First-principles data

PBEsol gives the (010) surface of Y2FeNiGe4 (Amm2) (6.1 Å film) (remark: doubtful) a N(E) within ~0.2 eV of EF of 0.774 states/eV per atom, a spin polarisation of the electronic states near the Fermi level of -6.16 % and a largest atomic spin magnetic moment of 2.092 Bohr magnetons. HSE06+D3(BJ) gives a two-dimensional (2D) nanosheet of monoclinic MoVS₄ (Cm) (1L nanosheet) a N(E) within ~0.2 eV of EF of 0.298 states/eV per atom. r²SCAN predicts that the (010) surface of Sc2ZrCoCu2Al3 (Amm2) (11.3 Å film) has a N(E) within ~0.2 eV of EF of 0.749 states/eV per atom. HSE06 predicts that a (110) slab of tetragonal Ca₃MgAg₂ (P4/mmm) (10.3 Å thin film) has a N(E) within ~0.2 eV of EF of 0.640 states/eV per atom.